First-principles data

gas-phase reaction SiF → Si + F | PBE0-D3(BJ) | R(Si-F_LG) in the reactant, LG = leaving group: 1.612 Å | summed Wiberg-Mayer bond order to the departing ligand: 0.82 | relaxed force constant of the bond that breaks: 473 N/m | atoms-in-molecules (AIM) charge on the leaving ligand in the reactant: -0.88 e | electronic dissociation energy with fragments kept at their geometries in the reactant: 578 kJ/mol
gas-phase reaction SiF2(OH)2 → SiF(OH)2 + F | PBE0-D3(BJ) | R(Si-F_LG) in the reactant, LG = leaving group: 1.582 Å | summed Wiberg-Mayer bond order to the departing ligand: 0.66 | relaxed force constant of the bond that breaks: 554 N/m | atoms-in-molecules (AIM) charge on the leaving ligand in the reactant: -0.86 e | electronic dissociation energy with fragments kept at their geometries in the reactant: 667 kJ/mol